First-principles data

LaCuW₂O₈ in P-1, triclinic was studied in DFT (r2SCAN), where its formation energy equals -2.47 eV per atom.
ordered Mg₀.₇₅Zn₀.₂₅O in Cm, monoclinic was studied in DFT (r2SCAN) (remark: signs depend on the cell's orientation), where its electrons' part of the Pockels coefficient (r51) equals -0.78 pm/V, its electrons' part of the Pockels coefficient (r13) equals -0.77 pm/V, its electrons' part of the Pockels coefficient (r11) equals -0.62 pm/V, its electrons' part of the Pockels coefficient (r33) equals 0.57 pm/V, its electrons' part of the Pockels coefficient (r62) equals 0.51 pm/V and its electrons' part of the Pockels coefficient (r21) equals 0.51 pm/V.